Simulation summary

With LAK, we obtain for a Pt(111)/a-Al<sub>2</sub>O<sub>3</sub>/Pt(111) sandwich structure (remark: one small model of the interface; run without spin) an areal density of electrons transferred to the electrode (Bader) of 0.89 per nm².
With r2SCAN with semicore states, we obtain for an In atom (bonded to 5 O at 2.06 to 2.22 Å) in low-density a-InGaZnO<sub>4</sub> model with ρ = 4.75 g·cm⁻³ (defect-free, melt-quenched sample 5) (remark: such values missed their lab check, which had only other elements; a learned potential made the glass) an indium-115 quadrupolar coupling C_Q of -190 MHz.